Calculated properties

CH2CHC adsorbed on an aluminum-terminated γ-TiAl(110) slab; RPBE//rev-vdW-DF2 (remark: the same calculation in rev-vdW-DF2 missed its lab check); formation energy (against CH4(g) and H2(g)): 4.00 eV
near-interface Ga vacancy in a pseudomorphic Al0.5Ga0.5N/GaN(0001) heterostructure, 6.0 Å into the Al0.5Ga0.5N from interface 2, the N face, (000-1), of GaN against Al0.5Ga0.5N, at a site bonded to 4 N, Fermi level at the VBM of GaN, against α-Ga; r²SCAN (remark: one site in one model; the defect moves or rebonds away from this site; includes a wider rearrangement of the stack; not converged with the cell's size; not checked against measurements); formation energy (charge +4): 8.92 eV
N occupying the oxygen site in amorphous 1:2:1 In-Ga-Zn oxide, O site with initial bond lengths O–Ga 1.84 and 1.93 Å, O–In 2.10 Å, O–Zn 2.30 Å, Fermi level at the CBM, chemical potentials from ½N2 and ½O2; r²SCAN (remark: a learned potential made the glass; not checked against measurements, and a related check on crystals missed; a single hole may be bound too weakly; one site in one model); formation energy (charge 0): 4.60 eV
C2H5 on the Si-terminated (111) surface of C54-phase TiSi2; r²SCAN+rVV10//rev-vdW-DF2 (remark: the same calculation in rev-vdW-DF2 missed its lab check); formation energy (against CH4(g) and H2(g)): 0.94 eV
atomic H adsorbed on Ni-terminated δ-Ni2Si(100) (axes b < a < c) precovered with 1.9 (EtCp) per nm², 1.57 nm² of surface per periodic cell; RPBE//rev-vdW-DF2 (remark: the same calculation in rev-vdW-DF2 missed its lab check on clean surfaces); formation energy (against H2(g)): 0.07 eV
Mo(NH)Cl4 adsorbate on the mixed molybdenum/nitrogen termination of beta-Mo2N(001); RPBE//rev-vdW-DF2 (remark: the same calculation in rev-vdW-DF2 missed its lab check; some starts fell apart, so it may be short-lived); formation energy (against Mo(s), HCl(g), NH3(g) and H2(g)): -4.54 eV
O atom adsorbed on Ir(211) at an O precoverage of 7.7 nm⁻², 1.82 nm² of surface per periodic cell; RPBE//rev-vdW-DF2 (remark: the same calculation in rev-vdW-DF2 missed its lab check on clean surfaces); formation energy (against H2O(g) and H2(g)): 1.52 eV
Cl_i in a-In-Zn-O (In:Zn = 1:5), at a site where it rests at charge -1 as a chloride ion, with Cl bonded to Zn at 2.44 Å, Zn at 2.59 Å, In at 2.72 Å, Zn at 2.78 Å, Fermi level at the conduction band minimum, against ½Cl2; HSE (remark: a learned potential made the glass; not checked against measurements; one site in one model); formation energy (charge -1): -0.12 eV
interstitial O2 in a-InGaZnO with In:Ga:Zn = 1:3:2, at a site beside a void where it rests at charge 0 as a triplet O2 molecule, with O bonded to In at 2.39 Å, and O bonded to Zn at 2.41 Å, Fermi level at the conduction band minimum, against O2 gas; HSE (remark: a learned potential made the glass; not checked against measurements, and a related check on crystals missed; without dispersion; one site in one model); formation energy (charge 0): 1.72 eV; formation energy (charge -1): 0.47 eV; formation energy (charge -2): -0.39 eV
O_i in a-Ga-Zn-O (Ga:Zn = 2:1), site with a peroxide configuration at q = 0, O–Ga and O–Zn bonds of 1.89 and 2.22 Å on one O and 1.86 and 2.05 Å on the other, respectively, E_F at the CBM, referenced to ½O2; DD-PBE0 (remark: a learned potential made the glass; not checked against measurements, and a related check on crystals missed; one site in one model); formation energy (charge 0): 1.06 eV; formation energy (charge -2): -3.35 eV
CH3NCHC(CH2)O adsorbed on the (010) surface of NiSi with mixed Ni/Si termination (lattice parameters b < a < c); r²SCAN+rVV10//rev-vdW-DF2 (remark: the same calculation in rev-vdW-DF2 missed its lab check); formation energy (against CH4(g), H2O(g), NH3(g) and H2(g)): 2.92 eV
low-density a-InGaZnO4 (4.75 g/cm³) with interstitial O, at a site where it rests at charge 0 as a peroxide ion, with O bonded to Zn at 1.96 Å, Ga at 2.13 Å, and O bonded to Zn at 2.02 Å, In at 2.16 Å, Fermi level at the conduction band minimum, against ½O2; DD-PBE0 (remark: a learned potential made the glass; not checked against measurements, and a related check on crystals missed; a single hole may be bound too weakly; one site in one model); formation energy (charge -1): -0.76 eV